DFT results

Compound, Space group, Case, Functional, Median mean free path of heat-carrying phonons [nm], Median velocity of the phonons responsible for heat conduction [km s⁻¹], Median phonon lifetime (heat-carrying modes) [ps]
KErS₂, "R-3m, rhombohedral", for T = 600 K, r2SCAN+rVV10, 13, 2.3, 5.5